DFT results

bare (100)-oriented copper surface, ordered monolayer of the alkyne C10H18 (R-C≡CH → RCC* + ½ H2, R = octyl) by optB88-vdW on rev-vdW-DF2 geometries (remark: this kind of calculation missed its lab check) -> most stable coverage by energy per molecule (among 3.94, 4.51 and 5.26) 3.94 molecules/nm²